DFT results

a free-standing (-111) film of 6 cation layers cut from monoclinic (P21/c) HfO2, bare, doped with 2 Gd for Hf and 1 O vacancy per 44 Å² cell, dopants in the second cation layer
functional: r2SCAN+rVV10
remark: not checked against measurements; includes a move of the O vacancy to the surface
shortest Gd–vacancy distance d(Gd–V_O): 4.56 Å